NiSn2Ti5 in Pm
functional: r2SCAN
Fermi-level DOS including spin-orbit effects: 0.49 per eV per atom

antiperovskite Y3TlC in Pm-3m
functional: r2SCAN
Fermi-level DOS including spin-orbit effects: 0.06 per eV per atom

Hg3Yb in P63/mmc
functional: r2SCAN
Fermi-level DOS including spin-orbit effects: 0.83 per eV per atom

Ga4Ir3Ru in Pmmm
functional: r2SCAN
Fermi-level DOS including spin-orbit effects: 0.18 per eV per atom

Au9BiCa2 in R-3m
functional: r2SCAN
Fermi-level DOS including spin-orbit effects: 0.27 per eV per atom

Au2Mg2Pd3 in C2/m
functional: r2SCAN
Fermi-level DOS including spin-orbit effects: 0.35 per eV per atom

Cl9CuPb2Rb3 in P-3m1
functional: r2SCAN+rVV10
Fermi-level DOS including spin-orbit effects: 0.13 per eV per atom

Mg4IrAu3 in P4/mmm
functional: r2SCAN
Fermi-level DOS including spin-orbit effects: 0.25 per eV per atom

SrMg2PtAu in I4mm
functional: r2SCAN
Fermi-level DOS including spin-orbit effects: 0.38 per eV per atom

In2La2PtRh3 in P3m1
functional: r2SCAN
Fermi-level DOS including spin-orbit effects: 0.55 per eV per atom

CaInPt4 in F-43m
functional: r2SCAN
Fermi-level DOS including spin-orbit effects: 0.39 per eV per atom

CaPt2Al3 in C2/m
functional: r2SCAN
Fermi-level DOS including spin-orbit effects: 0.34 per eV per atom
SOC-corrected cohesive energy: 4.84 eV atom⁻¹